compound, system, functional, remark, result
N substituting for O near the a-Al₂O₃/a-InGaZnO₄ interface, "interface 2, depth 1.8 Å into a-InGaZnO₄, CN(In) = 2, CN(Zn) = 2", HSE06 hybrid DFT, one site in one model; the glass itself may hold the carrier; includes a wider rearrangement of the stack; not converged with the cell's size; an unsure charge correction; this method missed its lab check, "thermodynamic transition level ε(+5/+4) relative to the valence band maximum of amorphous InGaZnO₄ 1.90 eV; trap depth below the conduction band of amorphous InGaZnO₄, +5/+4 transition 0.73 eV; thermodynamic transition level ε(+5/+4) relative to the valence band maximum of amorphous Al₂O₃ 1.79 eV; trap depth below the conduction band of amorphous Al₂O₃, +5/+4 transition 3.65 eV; thermodynamic transition level ε(+4/-1) relative to the valence band maximum of amorphous InGaZnO₄ 2.13 eV; trap depth below the conduction band of amorphous InGaZnO₄, +4/-1 transition 0.49 eV"
"O_i near the amorphous SiO₂/amorphous InGaZnO₄ interface, model 2", "in amorphous InGaZnO₄, 4.0 Å from interface 2, coordinated by 2 In and 1 Zn in charge state +1 and by 2 In and 1 Zn in charge state -2", TASK, one site in one model; a metastable level in HSE06; the defect moves or rebonds away from this site; not converged with the cell's size; its depth differs with its charge; the same calculation in HSE06 missed its lab check, thermodynamic transition level ε(0/-1) relative to the valence band maximum of amorphous InGaZnO₄ 1.28 eV